Compound  Space group  Functional  Highest magnetic moment on any atom [μ_B]  Magnetization [T]  FM stabilisation energy against the most favourable competing order [meV per magnetic atom]
Y2Ni2S5  Pnma  r2SCAN+rVV10  1.32  0.00  -33